We ran DFT-PBEsol on a sheet of I₂NbS and found that its thickness excluding van der Waals radii is 4.499 Å, its cell length a is 4.774 Å, its length of lattice vector b is 7.474 Å and its avg. NN distance at the S site (2 neighbors) is 2.389 Å.
When a sheet of CaH₂O₂ is calculated with DFT-PBEsol, the thickness excluding van der Waals radii is 4.191 Å, the cell length a is 3.582 Å and the avg. NN distance at the Ca site (6 neighbors) is 2.354 Å.
We ran DFT-PBEsol on a sheet of NbSeI2 and found that its thickness excluding van der Waals radii is 4.471 Å, its cell length a is 5.047 Å, its length of lattice vector b is 7.486 Å and its avg. NN distance at the Se site (2 neighbors) is 2.527 Å.
When a sheet of HfSSe is calculated with DFT-PBE, the thickness excluding van der Waals radii is 3.013 Å, the cell length a is 3.706 Å and the avg. NN distance at the Hf site (6 neighbors) is 2.618 Å.
When a sheet of zinc(II) oxide (on the lattice of NiO) is calculated with DFT (LDA) (remark: doubtful), the thickness excluding van der Waals radii is 1.085 Å.
We ran DFT-PBEsol on a sheet of Na2H6SnS6 and found that its thickness excluding van der Waals radii is 4.752 Å, its cell length a is 7.266 Å and its mean radius of the first coordination shell around the sulfur site is 1.357 Å.
We ran DFT-PBEsol on a sheet of calcium hydride iodide (on the lattice of CaHBr) and found that its thickness excluding van der Waals radii is 5.833 Å and its avg. NN distance at the I site (8 neighbors) is 3.305 Å.